First-principles data

Crystal  Symmetry  Case  Theory  Atomic volume [Å3/atom]
CaSrF₄  P4/nmm  2/2 superlattice  r2SCAN+rVV10  15
Ca₂LiNaCl₆  R3  1/1 superlattice  HSE06 hybrid DFT  25
Hf2TaNbSi2  Pma2  2 + 2 superlattice  GGA-PBEsol  17
VTiB₂  Amm2  3/3 superlattice  PET-OMAD-S (machine-learned potential)  10